{"formula": "t-ZrO2", "case": "neutral zirconium-site vacancy, 48-atom cell", "xc": "PBE", "net spin moment of the cell [μB]": 4, "largest spin moment on one atom [μB]": 0.727}
{"formula": "In2Al2P3As", "sg": "Pmm2", "case": "neutral phosphorus-site vacancy (site 2 of 2), 32-atom cell", "xc": "PBE", "remark": "doubtful", "net spin moment of the cell [μB]": 0.328, "largest spin moment on one atom [μB]": 0.028}